Calculated properties

We ran r²SCAN on Mn₂Ru₅Co (P3m1) and found that its E_f is 0.06 eV/atom. We ran MACE-MPA-0 (machine-learned potential) on MgLu₂B₆ (P6₃/mmc) and found that its E_f is -0.52 eV/atom. We ran GGA-PBEsol on In₃Al₂P₅ (R3̄m) and found that its E_f is -0.14 eV/atom. When Cs2Rb2TeSe (Aem2) is calculated with MACE-MPA-0+D3(BJ) (machine-learned potential), the E_f is -1.06 eV/atom. When Ni₃Zn₃Ga₂ (Pmmm) is calculated with r2SCAN+rVV10, the E_f is -0.23 eV/atom. When Re₃PtS₄Te₄ (R3m) is calculated with HSE (remark: doubtful: it includes the strain energy of another functional's geometry), the E_f is -0.36 eV/atom. When TaSi2 (P6422) is measured, the formation enthalpy is -28.5 kcal/mol, or -0.412 eV/atom (hexagonal, 298 K). When C40 TaSi2 (P6422) is calculated with r²SCAN, the E_f is -0.45 eV/atom. We ran HSE on InPbIO6 (P312) and found that its E_f is -0.92 eV/atom.